MnCo$_5$Ge$_3$ (P6$_3$/mcm) was studied in r²SCAN, where its g(E$_F$) equals 0.39 per eV per atom.
Within r²SCAN, Na3AgGe (Cmcm) is found to have a g(E$_F$) of 0.12 per eV per atom.
Within r²SCAN, Pt$_6$Cu$_5$ (P1) is found to have a g(E$_F$) of 0.64 per eV per atom.
Within r2SCAN+rVV10, Ac4Bi2N2S (C2/m) is found to have a g(E$_F$) of 0.16 per eV per atom.